## monoclinic HfO2, W_Hf-Y_Hf, charge 0, spin 1/2, about C1 symmetry, nucleus: Hf with 7 O at 2.04 to 2.33 Å, 3.42 Å from the atom with the most spin
PBEsol on HSE06 geometries results
local spin population from Voronoi analysis: 0.013 electrons

## 4H-SiC in P63mc, Al on Si's site next to B on Si's site, 4H polytype, charge -1, spin 1/2, on the hexagonal site of Si and the quasi-cubic site of Si, about Cs symmetry, nucleus: C with 3 Si at 1.86 Å, with the most spin
r2SCAN on HSE06 geometries results
local spin population from Voronoi analysis: 0.605 electrons